Calculations on chalcopyrite BeSiN$_{2}$ with DFT (r2SCAN) yield a density of states effective mass for electrons of 0.39 mₑ, an effective DOS N$_{c}$ (T = 300 K) of 6.1e+18 cm⁻³, a spacing of the two lowest CBs of 0.00 eV, a hole effective mass m$_{p}$* of 1.1 mₑ, a m$_{dh}$* of 4.7 mₑ and a valence-band effective DOS at 300 K of 2.5e+20 cm⁻³.
Calculations on orthorhombic La$_{2}$Pd$_{9}$Al$_{16}$ in Immm with DFT (r2SCAN) yield a R(450 nm) of 49 %, a R(550 nm) of 52 %, a R(633 nm) of 56 % and a R(650 nm) of 57 %.